Simulation summary

| crystal | symmetry | system | theory | remark | result |
|---|---|---|---|---|---|
| freestanding (011)-oriented HfO2 thin film 4 cation layers thick, cut from the ferroelectric orthorhombic Pca2_1 phase | - | Ps along c, 1 × (OH⁻ on the + face, H⁺ on the − face) adsorbed per cell of area 37 Å² | r²SCAN+rVV10 | not checked against measurements | polar displacement ratio u_mid/u_bulk (mid-film component along u_bulk) 95 %; in-plane cation–anion polar displacement magnitude δ∥ at the film center 0.226 Å; polar displacement of cations relative to anions at the film center, toward the positive surface 0.161 Å |
| wet-etch step in which aqueous F⁻ with NH4⁺ cleaves the Si-Si bond of SiH(SiH3)2-SiH3 (cluster model of Si) | - | extra explicit H2O: 3, etchant: 1 mol/L, preassociated, mechanism: associative | ωB97M-V/SMD//B3LYP-D4 | this method missed its lab check | Gibbs energy ΔG of the post-reactive complex relative to the reactants at infinite separation (25 °C) -18.6 kJ/mol |
| Mg3Pd | P63cm | r2SCAN structure | r²SCAN + Boltzmann transport with a constant mean free path | not checked against measurements | Δρ⊥/ρ0 (orbital, averaged over three axes, Bλ = 100 T·nm) 11 %; Δρ⊥/ρ0 (orbital, averaged over three axes, Bλ = 1000 T·nm) 160 %; longitudinal orbital magnetoresistance Δρ/ρ at Bℓ = 100 T nm, averaged over three axes 5.4 %; longitudinal orbital magnetoresistance Δρ/ρ at Bℓ = 1000 T nm, averaged over three axes 50 % |
| oxidation by aqueous H2O2 of the Si–Si bond in silicon modeled as a SiF3–Si(SiH3)3 cluster | - | reactants plus 3 explicit H2O, etchant conc. 1 M, multistep oxidative route | r²SCAN-D4/SMD//B3LYP-D4 | this method missed its lab check | Δ‡G at 25 °C (greatest increase from the reactants or any preceding local minimum) 27.8 kJ/mol; log10(k_Eyring/s⁻¹) per bond at 25 °C with 1 mol/L etchant 7.9 |